Computed values

According to r²SCAN, a N interstitial (Nᵢ) in Zr₂₅Pd₃Ge₁₂ [P6₃/mcm] has an interstitial nitrogen binding energy of 4.22 eV, a relaxation volume of one N interstitial of -3.7 Å3 and a M_tot(host cell + one N atom) − M_tot(host cell) of 0.00 Bohr magnetons.
According to r²SCAN, a N interstitial (Nᵢ) in Y₂Sc₃RuSn₂ [P4/mmm] has an interstitial nitrogen binding energy of 4.27 eV, a relaxation volume of one N interstitial of -3.9 Å3 and a M_tot(host cell + one N atom) − M_tot(host cell) of 0.62 Bohr magnetons.
At the r²SCAN level, a N interstitial (Nᵢ) in Th₃Si₂ [P4/mbm] shows an interstitial nitrogen binding energy of 2.85 eV, a relaxation volume of one N interstitial of 3.1 Å3 and a M_tot(host cell + one N atom) − M_tot(host cell) of 0.00 Bohr magnetons.
According to r²SCAN, a N interstitial (Nᵢ) in SrLa₃Al₈ [R3m] has an interstitial nitrogen binding energy of 1.02 eV, a relaxation volume of one N interstitial of 11.8 Å3 and a M_tot(host cell + one N atom) − M_tot(host cell) of 0.00 Bohr magnetons.